gas-phase reaction between AlH(CH<sub>3</sub>)<sub>2</sub> and GeH<sub>2</sub> yielding the insertion product Al(GeH<sub>3</sub>)(CH<sub>3</sub>)<sub>2</sub> / collision theory for hard spheres 5 Å across (remark: not checked against measurements; no saddle was found, and the real rate may be far lower; may be far slower at low pressure) / upper limit to log₁₀ k at 100 °C (high-pressure limit, k in cm³ molecule⁻¹ s⁻¹) -9.4 / upper limit to log₁₀ k at 200 °C (high-pressure limit, k in cm³ molecule⁻¹ s⁻¹) -9.4 / upper limit to log₁₀ k at 300 °C (high-pressure limit, k in cm³ molecule⁻¹ s⁻¹) -9.3 / upper limit to log₁₀ k at 400 °C (high-pressure limit, k in cm³ molecule⁻¹ s⁻¹) -9.3
the reaction AlH3(N(CH3)3)* → AlH2(N(CH3)3)* + H* on Al/Ir-terminated IrAl(110) precovered with 6.8 Cl per nm², 1.02 nm² cell / harmonic transition-state theory on r2SCAN+rVV10//rev-vdW-DF2 (remark: the same calculation in rev-vdW-DF2 missed its lab check on clean surfaces' barriers; it may split as it lands; the saddle has no imaginary mode on a rigid slab; may be too fast, as any rise to the separated fragments isn't counted) / log10 of the forward rate constant in s⁻¹ at 200 °C 11.6 / log10 of the forward rate constant in s⁻¹ at 300 °C 11.8 / log10 of the forward rate constant in s⁻¹ at 400 °C 11.9
BN (space group F-43m), B on N's site, charge +3, spin 1/2, about C1 symmetry, nucleus: B with 3 N at 1.52 to 1.57 Å and 1 B at 1.74 Å, 1.74 Å from the atom with the most spin / r2SCAN on HSE06 geometries (remark: this charge is never the stable one; in a test radical the isotropic part was over 25% off the all-electron value) / isotropic hyperfine parameter a for ¹¹B 56.2 MHz / ¹¹B anisotropic hyperfine constant b (A∥ = a + 2b) 18.3 MHz
bimolecular gas-phase exchange Mo(CH<sub>3</sub>)<sub>2</sub>F<sub>4</sub> + Al(CH<sub>3</sub>)<sub>3</sub> → Mo(CH<sub>3</sub>)<sub>3</sub>F<sub>3</sub> + Al(CH<sub>3</sub>)<sub>2</sub>F / transition-state theory with Eckart tunneling on PW6B95-D3(BJ)//ωB97X-D3(BJ) (remark: not checked against measurements; a lower saddle may exist; overstated, as the saddle lies below the reactants; the pair may be trapped as a complex) / common logarithm of the high-pressure limiting rate coefficient in cm³ molecule⁻¹ s⁻¹ at 100 °C -11.4 / common logarithm of the high-pressure limiting rate coefficient in cm³ molecule⁻¹ s⁻¹ at 200 °C -12.4 / common logarithm of the high-pressure limiting rate coefficient in cm³ molecule⁻¹ s⁻¹ at 300 °C -12.9 / common logarithm of the high-pressure limiting rate coefficient in cm³ molecule⁻¹ s⁻¹ at 400 °C -13.3
amorphous gallium-zinc oxide (1:5 Ga:Zn), O atom (neighbours Zn at 1.82 Å (which has 4 O), Zn at 1.88 Å (4 O), Zn at 1.92 Å (4 O); 3.14 Å from the defect) at an O vacancy holding one H (charge +1; as H on metal; the missing O was bonded to 4 Zn; nearest metals Zn at 1.8 Å, Zn at 1.9 Å, Zn at 2.6 Å, Zn at 2.7 Å and Zn at 3.1 Å) / HSE06 on r2SCAN geometries (remark: such values missed their lab check; a learned potential made the glass) / electric quadrupole coupling constant C_Q of the O-17 nucleus 4.62 MHz / electric field gradient asymmetry parameter 0.33
VN (space group P-6m2), interstitial Rh / RPBE on r2SCAN geometries (remark: not checked against measurements) / solution energy of Rh relative to bulk Rh 11.63 eV
single Ag adatom at a close-packed step of Nb(110) / PBEsol / energy change on moving from the terrace to the foot of the step -0.400 eV
vacuum-separated ZrO<sub>2</sub> (001) slab containing 6 cation planes and constructed from the tetragonal structure (space group P42/nmc), hkl for a 3.6 × 3.6 × 5.2 Å cell, adsorbate-free, in-plane cell optimized, areas quoted as cleaved / one-shot HSE06 on r2SCAN+rVV10 orbitals and geometries (remark: not checked against measurements; the film left that phase as it relaxed, and what it became depends on the search) / surface excess energy per unit area relative to the parent crystal, averaged over both sides 0.663 J/m^2 / energy measured from that of the bulk P21/c monoclinic structure 275.0 meV per cation